Calculated properties

Within DD-r²SCANH, CaAlSiO4F [C2/c] is found to have a difference between the lowest direct and fundamental band gaps (E_dir − Eg) in DD-r2SCANH of 0.00 eV.